Calculated properties

We ran r2SCAN on CdZn7S5Se3 (P3m1) and found that its directionally averaged hole effective mass (harmonic mean) is 0.510 mₑ.
When AlAsO4 (Cmmm) is calculated with r2SCAN, the directionally averaged hole effective mass (harmonic mean) is 1.269 mₑ.
We ran SCAN+rVV10 on Au2SiTe3 (Cmc21) and found that its directionally averaged hole effective mass (harmonic mean) is 0.700 mₑ.
We ran r2SCAN on Cd4HgSe2Te3 (Imm2) and found that its directionally averaged hole effective mass (harmonic mean) is 0.160 mₑ.
We ran PBEsol on ScInAu2O6 (P2/m) (remark: doubtful) and found that its directionally averaged hole effective mass (harmonic mean) is 1.558 mₑ.
We ran HISS on Li2CuAsS4 (I-42m) (remark: doubtful) and found that its directionally averaged hole effective mass (harmonic mean) is 1.677 mₑ.
We ran HISS on CdHg2ZnTe4 (Amm2) and found that its directionally averaged hole effective mass (harmonic mean) is 0.174 mₑ.
When ScInNb2O8 (P2) is calculated with TASK (remark: doubtful), the directionally averaged hole effective mass (harmonic mean) is 2.381 mₑ.
When Cd5STeSe3 (P1) is calculated with PBEsol, the directionally averaged hole effective mass (harmonic mean) is 0.175 mₑ, the frequency of the highest optical mode at Γ in the computed cell is 263.2 cm^-1 and the ΔH_mix relative to Cd5STe4 (I-4) and Cd5SSe4 (I-4) is 4.269 meV per atom.
When Cs2MgSiS4 (I-42m) is calculated with PBEsol, the directionally averaged hole effective mass (harmonic mean) is 1.512 mₑ, the shear modulus (VRH average) is 11.72 GPa, the modulus of elasticity (Hill average) is 30.58 GPa, the second-order elastic constant C11 is 45.86 GPa and the second-order elastic constant C12 is 10.81 GPa.
We ran r2SCAN on YSbO2S (P3m1) and found that its directionally averaged hole effective mass (harmonic mean) is 0.554 mₑ.
We ran SCAN+rVV10 on K3BiF6 (R3) (remark: doubtful) and found that its directionally averaged hole effective mass (harmonic mean) is 6.815 mₑ.